Mn$_4$Co (No. 166); r2SCAN; G: 48 GPa; E: 123 GPa
ZrMo2N4 (Pmmn); r2SCAN; ΔH$_f$: -1.1 eV/atom
Ca$_6$Nb$_5$S$_{16}$ (No. 8), without spin polarization; r2SCAN; cell volume per atom: 22 A^3/atom
CoAlB (C2/m); r2SCAN; ΔH$_f$: -0.3 eV/atom